crystal; case; method; remark; result
surface decomposition of SiH4* to SiH3* + H* on the Si termination of NbSi2(10-12); -; harmonic transition-state theory on RPBE//rev-vdW-DF2; -; "log10 of the rate constant of the forward reaction in s⁻¹ at 200 °C 13.0; log10 of the rate constant of the forward reaction in s⁻¹ at 300 °C 13.1; log10 of the rate constant of the forward reaction in s⁻¹ at 400 °C 13.1; log10 of the reverse rate coefficient in s⁻¹ per surface site at 300 °C, for unit coverages of the reacting species 8.6; log10 of the reactive sticking probability at 300 °C -1.4"
surface reaction CH3CCH_ads → CH3CC_ads + H_ads on single-crystal Co(0001); -; harmonic transition-state theory on optB88-vdW//rev-vdW-DF2; the same calculation in rev-vdW-DF2 missed its lab check on barriers; "log10 of the rate constant of the forward reaction in s⁻¹ at 200 °C 4.8; log10 of the rate constant of the forward reaction in s⁻¹ at 300 °C 6.3; log10 of the rate constant of the forward reaction in s⁻¹ at 400 °C 7.4; log10 of the reverse rate coefficient in s⁻¹ per surface site at 300 °C, for unit coverages of the reacting species 7.6; log10 of the reactive sticking probability at 300 °C 0.0"
surface reaction CHCHC_ads → CCHC_ads + H_ads on single-crystal Ru(0001); -; harmonic transition-state theory on RPBE//rev-vdW-DF2; -; "log10 of the rate constant of the forward reaction in s⁻¹ at 200 °C 7.0; log10 of the rate constant of the forward reaction in s⁻¹ at 300 °C 8.1; log10 of the rate constant of the forward reaction in s⁻¹ at 400 °C 8.9; log10 of the reverse rate coefficient in s⁻¹ per surface site at 300 °C, for unit coverages of the reacting species 8.4"
the reaction CCHCHCHCCHCHC* → CCHCHCHC* + CHCHC* on Rh(111); -; harmonic transition-state theory on r2SCAN+rVV10//rev-vdW-DF2; "the same calculation in rev-vdW-DF2 missed its lab check on barriers; the slab's lower magnetic state isn't used"; "log10 of the rate constant of the forward reaction in s⁻¹ at 200 °C -0.3; log10 of the rate constant of the forward reaction in s⁻¹ at 300 °C 2.2; log10 of the rate constant of the forward reaction in s⁻¹ at 400 °C 4.0; log10 of the reverse rate coefficient in s⁻¹ per surface site at 300 °C, for unit coverages of the reacting species 2.2"
loss of one F atom from adsorbed SiCl2F to the surface, forming SiCl2* and F*, on Si-terminated TiSi2 (C54) (111); -; harmonic transition-state theory on RPBE//rev-vdW-DF2; -; "log10 of the rate constant of the forward reaction in s⁻¹ at 200 °C 8.8; log10 of the rate constant of the forward reaction in s⁻¹ at 300 °C 9.5; log10 of the rate constant of the forward reaction in s⁻¹ at 400 °C 9.9; log10 of the reverse rate coefficient in s⁻¹ per surface site at 300 °C, for unit coverages of the reacting species 10.8"
the reaction Ir(cod)(Cp)* → Ir(Cp)* + cod* on Ir(211); cod: 1,5-cyclooctadiene; harmonic transition-state theory on rev-vdW-DF2; "this method missed its lab check on barriers; a lower path, on which other bonds change too, may exist; only an estimate, as no saddle converged"; "log10 of the rate constant of the forward reaction in s⁻¹ at 200 °C -26.4; log10 of the rate constant of the forward reaction in s⁻¹ at 300 °C -19.1; log10 of the rate constant of the forward reaction in s⁻¹ at 400 °C -14.0; log10 of the reverse rate coefficient in s⁻¹ per surface site at 300 °C, for unit coverages of the reacting species -50.0; log10 of the reactive sticking probability at 300 °C -18.6"
elementary step CH3CH(CH3)NC(CH3)NC(CH2)CH2* + O* → CH3CH(CH2)NC(CH3)NC(CH2)CH2* + OH* on Cu(111); -; harmonic transition-state theory on r2SCAN+rVV10//rev-vdW-DF2; the same calculation in rev-vdW-DF2 missed its lab check on barriers; "200 °C forward rate constant per site at unit coverages, log10(k/s⁻¹) 1.1; 300 °C forward rate constant per site at unit coverages, log10(k/s⁻¹) 3.1; 400 °C forward rate constant per site at unit coverages, log10(k/s⁻¹) 4.5; log10 of the reverse rate coefficient in s⁻¹ per surface site at 300 °C, for unit coverages of the reacting species 3.9"
the reaction CHCHCHCH(C)O* → CHCCHCH(C)O* + H* on Mo(111); -; harmonic transition-state theory on RPBE//rev-vdW-DF2; -; "log10 of the rate constant of the forward reaction in s⁻¹ at 200 °C 5.3; log10 of the rate constant of the forward reaction in s⁻¹ at 300 °C 6.7; log10 of the rate constant of the forward reaction in s⁻¹ at 400 °C 7.7; log10 of the reverse rate coefficient in s⁻¹ per surface site at 300 °C, for unit coverages of the reacting species 6.0"